Calculated properties

- Ir6GaAl5 (Cmmm), on the lattice of Co6GaAl5: r2SCAN meta-GGA near-Fermi-level density of states (DOS, window half-width ≈ 0.4 eV) 0.206 states/eV per atom